DFT results

Q: What does rev-vdW-DF2//r²SCAN+rVV10 give for the reaction OH(surface) + 1/2 Cl2(g) → Cl(surface) + 1/2 O2(g) + 1/2 H2(g) on hydroxylated monoclinic HfO2(001), with 7.6 bridging OH per nm², after replacing 7.6 OH per nm² by Cl (1.05 nm² cell) (remark: not checked against measurements)?
A: The mean energy change of the reaction on going from zero to this coverage is 1.71 eV.

Q: What does HSE06//r²SCAN+rVV10 give for the reaction HBr(g) → HBr(surface, split or whole) on HBr-adsorbed rutile TiO2(110) (surface density 0.9 HBr nm⁻², no preadsorbed species) (surface unit cell of 1.15 nm²) (remark: not checked against measurements; sensitive to the slab's thickness)?
A: The mean energy change of the reaction on going from zero to this coverage is -1.27 eV.

Task: estimate the rev-vdW-DF2//r²SCAN+rVV10 result for the reaction OH(surface) + HF(g) → F(surface) + H2O(g) on hydroxylated bixbyite In2O3(111), with 3.4 bridging OH per nm², after replacing 3.4 OH per nm² by F (1.78 nm² cell) (remark: not checked against measurements).
Answer: mean energy change of the reaction on going from zero to this coverage -0.27 eV and mean energy change of the reaction on going from 2.3 nm⁻² to this coverage -0.13 eV

Q: What does RPBE//r²SCAN+rVV10 give for the reaction HCl(g) → HCl(surface, split or whole) on structurally rearranged OH-functionalized amorphous InGaZnO4 that has adsorbed 3.4 HCl molecules per square nanometer (surface unit cell of 1.16 nm²) (remark: not checked against measurements; a rebuilt layer, which a real surface needn't reach; one patch of a glass that a learned potential made)?
A: The mean energy change of the reaction on going from zero to this coverage is -0.92 eV and the mean energy change of the reaction on going from 1.7 nm⁻² to this coverage is -0.61 eV.

Q: What does r²SCAN+rVV10 give for the reaction 1/2 H2(g) → H(surface) on clean Ru(0001) surface after uptake of 4.0 H atoms/nm² (surface unit cell of 0.76 nm²) (remark: this method missed its lab check)?
A: The mean energy change of the reaction on going from zero to this coverage is -0.72 eV and the mean energy change of the reaction on going from 1.3 nm⁻² to this coverage is -0.72 eV.

Task: estimate the HSE06//r²SCAN+rVV10 result for the reaction O(g) → O(surface) on diamond (100) surface, initially bare with (2×1) symmetric dimers, with 4.0 × 10¹⁴ O atoms/cm² adsorbed (surface unit cell of 1.01 nm²) (remark: r2SCAN+rVV10 missed its lab check on metals; a rebuilt layer, which a real surface needn't reach; r2SCAN+rVV10's magnetism here may be an artefact).
Answer: mean energy change of the reaction on going from zero to this coverage -5.54 eV

Task: estimate the RPBE//r²SCAN+rVV10 result for the reaction 1/2 I2(g) → I(surface) on clean Al(111) surface after uptake of 10.9 I atoms/nm² (surface unit cell of 0.83 nm²) (remark: r2SCAN+rVV10 missed its lab check; a rebuilt layer, which a real surface needn't reach).
Answer: mean energy change of the reaction on going from zero to this coverage -0.70 eV and mean energy change of the reaction on going from 7.3 nm⁻² to this coverage -0.18 eV

Task: estimate the RPBE//r²SCAN+rVV10 result for the reaction O(surface) + 1/2 S2(g) → S(surface) + 1/2 O2(g) on S-exchanged, initially bare w-ZnO(10-10) (4.5 O nm⁻² replaced) (surface unit cell of 1.34 nm²) (remark: not checked against measurements).
Answer: mean energy change of the reaction on going from zero to this coverage 0.66 eV

Task: estimate the rev-vdW-DF2//r²SCAN+rVV10 result for the reaction H(surface) + HCl(g) → Cl(surface) + H2(g) on silicon (110), monolayer hydrogen-terminated (one H per top Si atom), after 4.8 H per nm² are replaced by chlorine (surface unit cell of 1.25 nm²) (remark: r2SCAN+rVV10 missed its lab check on metals).
Answer: mean energy change of the reaction on going from zero to this coverage -0.80 eV and mean energy change of the reaction on going from 2.4 nm⁻² to this coverage -0.77 eV

Task: estimate the RPBE//r²SCAN+rVV10 result for the reaction O(surface) + F2(g) → 2 F(surface) + 1/2 O2(g) on F-substituted m-ZrO2(-111), initially bare, with 6.8 O per nm² removed and 2 F added for each (surface unit cell of 1.33 nm²) (remark: not checked against measurements).
Answer: mean energy change of the reaction on going from zero to this coverage -4.36 eV

Task: estimate the RPBE//r²SCAN+rVV10 result for the reaction HCl(g) → HCl(surface, split or whole) on structurally rearranged OH-functionalized amorphous Al2O3 that has adsorbed 7.2 HCl molecules per square nanometer (surface unit cell of 1.11 nm²) (remark: not checked against measurements; a rebuilt layer, which a real surface needn't reach; one patch of a glass that a learned potential made).
Answer: mean energy change of the reaction on going from zero to this coverage -0.35 eV and mean energy change of the reaction on going from 5.4 nm⁻² to this coverage 0.06 eV

Q: What does RPBE//r²SCAN+rVV10 give for the reaction F(g) → F(surface) on initially bare Ir(111), after adsorbing 1.3 F per nm² (0.76 nm² cell) (remark: r2SCAN+rVV10 missed its lab check)?
A: The mean energy change of the reaction on going from zero to this coverage is -3.17 eV.

Task: estimate the r²SCAN+rVV10 result for the reaction 1/2 Cl2(g) → Cl(surface) on monolayer MoS2 + 8.6 Cl/nm² adsorbed (surface unit cell of 1.40 nm²) (remark: not checked against measurements; a rebuilt layer, which a real surface needn't reach).
Answer: mean energy change of the reaction on going from zero to this coverage 0.02 eV and mean energy change of the reaction on going from 2.9 nm⁻² to this coverage -0.18 eV

Q: What does r²SCAN+rVV10 give for the reaction O(surface) + F2(g) → 2 F(surface) + 1/2 O2(g) on (101)-oriented α-cristobalite SiO2 whose surface, originally holding 4.9 F/nm², has lost 3.7 O/nm² and gained 2 F for every O lost (surface unit cell of 1.63 nm²) (remark: not checked against measurements)?
A: The mean energy change of the reaction on going from zero to this coverage is -3.99 eV.

Task: estimate the HSE06//r²SCAN+rVV10 result for the reaction O(surface) + Cl2(g) → 2 Cl(surface) + 1/2 O2(g) on initially bare bixbyite Y2O3(111), after replacing 4.6 O per nm² by 2 Cl each (1.94 nm² cell) (remark: not checked against measurements; a rebuilt layer, which a real surface needn't reach).
Answer: mean energy change of the reaction on going from zero to this coverage -1.71 eV

Q: What does r²SCAN+rVV10 give for the reaction N(surface) + 1/2 O2(g) → O(surface) + 1/2 N2(g) on initially bare cubic TaN(100), after replacing 2.6 N per nm² by O (surface unit cell of 0.77 nm²) (remark: not checked against measurements; a rebuilt layer, which a real surface needn't reach; r2SCAN+rVV10's magnetism here may be an artefact; the starting surface has a lower form)?
A: The mean energy change of the reaction on going from zero to this coverage is -2.77 eV.

Q: What does r²SCAN+rVV10 give for the reaction O(g) → O(surface) on O-covered Ge(100) at 1.6 O atoms/nm², starting from the clean p(2×2) buckled-dimer surface (surface unit cell of 1.28 nm²) (remark: this method missed its lab check on metals; a rebuilt layer, which a real surface needn't reach)?
A: The mean energy change of the reaction on going from zero to this coverage is -5.42 eV.

Q: What does rev-vdW-DF2//r²SCAN+rVV10 give for the reaction 1/2 F2(g) → F(surface) on initially bare CoSi2(111), ending in a Si-Co-Si trilayer, after adsorbing 12.8 F per nm² (surface unit cell of 1.10 nm²) (remark: not checked against measurements; a rebuilt layer, which a real surface needn't reach)?
A: The mean energy change of the reaction on going from zero to this coverage is -4.01 eV and the mean energy change of the reaction on going from 8.2 nm⁻² to this coverage is -3.83 eV.

Q: What does rev-vdW-DF2//r²SCAN+rVV10 give for the reaction 1/2 H2(g) → H(surface) on clean Cu(111) surface after uptake of 18.2 H atoms/nm² (surface unit cell of 0.66 nm²) (remark: r2SCAN+rVV10 missed its lab check)?
A: The mean energy change of the reaction on going from zero to this coverage is -0.09 eV and the mean energy change of the reaction on going from 13.7 nm⁻² to this coverage is 0.16 eV.

Q: What does r²SCAN+rVV10 give for the reaction H(surface) + 1/2 Br2(g) → Br(surface) + 1/2 H2(g) on Si0.5Ge0.5(100)-(2×1), with one H on each dimer atom, after replacing 1.6 H per nm² by Br (1.23 nm² cell) (remark: this method missed its lab check on metals; one random arrangement of the alloy)?
A: The mean energy change of the reaction on going from zero to this coverage is -1.45 eV.

Q: What does RPBE//r²SCAN+rVV10 give for the reaction F(g) → F(surface) on TiN(111), with a full layer of O in the places of the next N, after adsorbing 19.4 F per nm² (surface unit cell of 0.93 nm²) (remark: not checked against measurements; a rebuilt layer, which a real surface needn't reach)?
A: The mean energy change of the reaction on going from zero to this coverage is -4.21 eV.

Task: estimate the r²SCAN+rVV10 result for the reaction HF(g) → HF(surface, split or whole) on HF-adsorbed MgO(100) (surface density 0.7 HF nm⁻², no preadsorbed species) (surface unit cell of 1.41 nm²) (remark: not checked against measurements).
Answer: mean energy change of the reaction on going from zero to this coverage -1.14 eV

Q: What does RPBE//r²SCAN+rVV10 give for the reaction N(surface) + 3/2 F2(g) → 3 F(surface) + 1/2 N2(g) on reconstructed clean β-Si3N4(0001) surface after replacement of 2.7 N atoms per nm² with 3 F each (surface unit cell of 1.50 nm²) (remark: not checked against measurements; a rebuilt layer, which a real surface needn't reach; its edge-sharing tetrahedra may be unusually reactive; this coverage is unstable against its neighbours, or a lower structure was missed)?
A: The mean energy change of the reaction on going from zero to this coverage is -13.71 eV.

Task: estimate the HSE06//r²SCAN+rVV10 result for the reaction NH2(surface) + HF(g) → F(surface) + NH3(g) on GaN(0001), with NH2 on three in four of the top Ga atoms and NH3 on the rest, after replacing 2.9 NH2 per nm² by F (1.05 nm² cell) (remark: not checked against measurements; the polar slab has an unscreened field).
Answer: mean energy change of the reaction on going from zero to this coverage -1.21 eV and mean energy change of the reaction on going from 1.0 nm⁻² to this coverage -1.14 eV

Task: estimate the RPBE//r²SCAN+rVV10 result for the reaction O(surface) + Cl2(g) → 2 Cl(surface) + 1/2 O2(g) on initially bare (110) surface of rutile SnO2 after exchanging 3.1 oxygen atoms per square nanometer for 2 chlorine atoms apiece (surface unit cell of 1.29 nm²) (remark: not checked against measurements; sensitive to the slab's thickness).
Answer: mean energy change of the reaction on going from zero to this coverage -0.56 eV

Task: estimate the r²SCAN+rVV10 result for the reaction Cl(g) → Cl(surface) on GaAs(110) surface carrying 1.5 adsorbed chlorine atoms per nm², with no adsorbates beforehand (surface unit cell of 1.35 nm²) (remark: this method missed its lab check on metals).
Answer: mean energy change of the reaction on going from zero to this coverage -3.01 eV

Q: What does RPBE//r²SCAN+rVV10 give for the reaction HF(g) → F(surface) + 1/2 H2(g) on AlN(10-10) surface carrying 13.0 adsorbed fluorine atoms per nm², with no adsorbates beforehand (surface unit cell of 0.93 nm²) (remark: not checked against measurements; a rebuilt layer, which a real surface needn't reach; not fully relaxed)?
A: The mean energy change of the reaction on going from zero to this coverage is -0.97 eV.